Computed values

Task: estimate the PBE+D3(BJ) result for a two-dimensional (2D) nanosheet of HfSTe (P3m1, trigonal) (number of layers: 3).
Answer: mean nearest-neighbour distance 2.648 Å, height difference Δz between the highest and lowest atoms 15.73 Å and mean interlayer distance 6.253 Å